DFT results

[DFT (LDA)] PbZnSSe in P3m1 (remark: doubtful: it includes the strain energy of another functional's geometry): energy of formation = -0.47 eV/atom
[revPBE] ordered Ta0.5Nb0.5Co2 in P-6m2, magnetic ordering: ferromagnetic (remark: doubtful: it includes the strain energy of another functional's geometry): energy of formation = -0.12 eV/atom
[DFT-PBE] ErNiGa in Pnma: energy of formation = -0.66 eV/atom
[DFT (LDA)] FeGaO2Br2, 2D slab: energy of formation = -1.41 eV/atom
[DFT-PBE] ordered In0.5Al0.5As0.5P0.5 in Pmm2: energy of formation = -0.38 eV/atom
[DFT (LDA)] Hg2SbBr in R3m: energy of formation = -0.19 eV/atom
[SCAN] HfPtSe2Te2, 2D slab (remark: doubtful: it includes the strain energy of another functional's geometry): energy of formation = -0.80 eV/atom
[MACE-MPA-0 (machine-learned potential)] C11b TaNi2: energy of formation = -0.33 eV/atom